Simulation summary

Within DFT-PBE, a Mo₃W(010) slab [Cmmm, no. 65] (t_film = 6.7 Å) is found to have a surface energy per unit area of 3.03 J/m^2.
Within DFT-PBE, the (010) surface of Cs6InAs3 [P21/m] (12.9 Å film) is found to have a surface energy per unit area of 0.12 J/m^2.
HfTa2Nb2C5 [Cm] was studied in PET-OMAD-S (machine-learned potential), where its heat of formation equals -0.75 eV/atom.
Within PBEsol+D3(BJ), an isolated sheet of 6H-CdI₂ [P3m1, no. 156] (3 layers thick) is found to have an ionisation energy of 6.13 eV.
a Cd₄SeTe₃(010) slab [Cm, no. 8] (t_film = 6.9 Å) was studied in DFT-PBEsol, where its calculated band gap equals 1.70 eV.
Within DFT-PBEsol, carbon replacing nitrogen (CN) (site 3 of 6) in Al₃GaN₆Sc₂ [Amm2, no. 38] (8.33% C substitution) (remark: doubtful) is found to have a total magnetization of the cell of 0.432 Bohr magnetons and a highest spin magnetic moment among all atomic sites of 0.100 Bohr magnetons.
a KS₂Y(112̄0) slab [R3̄m, no. 166] (t_film = 6.1 Å) was studied in DFT-PBE, where its EA equals 2.46 eV.
Within PET-OMat-S (machine-learned potential), an InKTe₂(101) slab [I4/mcm, no. 140] (t_film = 5.7 Å) is found to have a surface energy per unit area of 0.10 J/m^2.
The (0001) surface of α-Al2O3 [R-3c] (8.7 Å film) was studied in HSE06@PBE, where its ionisation energy equals 7.97 eV.
Within SevenNet-l3i5 (machine-learned potential), the neutral oxygen vacancy (VO) (site 5 of 5) in O₇ScSi₂Y [C2/m, no. 12] (44-atom host supercell, chemical potentials taken from the elemental phases) is found to have an energy of formation of 6.26 eV.
Within DFT-PBE, a (100) slab of SiTi (ca. 10 Å thick, outermost silicon exchanged for carbon) is found to have a mean density of states in a window of roughly ±0.2 eV centred on EF of 0.449 states/eV per atom.
Within PBE0, CdMg₃O₆Zn₂ [Pm, no. 6] (remark: doubtful: it includes the strain energy of another functional's geometry) is found to have a mixing energy relative to MgZnO₂ and MgCdO₂ in the Pm structure of 7.22 meV/atom.
An isolated sheet of SSe₂Sn₂Te [P2/m, no. 10] (2 layers thick) was studied in optB88-vdW, where its workfunction equals 5.44 eV.
a FePtSi₄(112̄0) slab [R3̄m, no. 166] (t_film = 3.8 Å) was studied in DFT-PBE (remark: doubtful: it includes the strain energy of another functional's geometry), where its surface energy per unit area equals 1.33 J/m^2.
a F₄InTi(110) slab [P4̄3m, no. 215] (t_film = 7.2 Å) was studied in DFT-PBE, where its magnetization M equals 0.17 μB per atom.
zincblende BiGa [F4̄3m, no. 216] was studied in DFT-PBE, where its lattice constant a equals 6.452 Å, its density equals 6.891 g/cm³, its mean nearest-neighbour distance equals 2.794 Å and its smallest interatomic separation equals 2.794 Å.